Q: What does r²SCAN+rVV10 give for a gain peak (mostly the antisymmetric deformation of CH3 bonded to Si) in the infrared difference spectrum (after less before, reacting groups only, field normal to the surface, 20 cm-1 line width) of the step N-H* + SiMe3(NMe2) → N-SiMe3* + HNMe2 on (101) facet of SiO2 (α-cristobalite) terminated by NH2 at an areal density of 4.9 nm⁻² (1.6 nm² per periodic cell) (remark: such values missed their lab check in r2SCAN+rVV10; one of several forms of this termination; the product may have lower forms)?
A: The harmonic vibrational wavenumber ν̃ is 1454 cm⁻¹.

Task: estimate the r²SCAN+rVV10 result for the band of the bend of GeH bonded to Ge and two Si (2 modes per cell) at the reacting site before the step Cl* + H* → HCl(g) (at the two atoms of one dimer (Ge-Cl and Ge-H)) on otherwise unpassivated Si(001)-2×1 surface (2.4 nm² per periodic cell).
Answer: intensity-weighted mean harmonic frequency 562 cm⁻¹ and harmonic wavenumber with deuterium substituted for hydrogen 402 cm⁻¹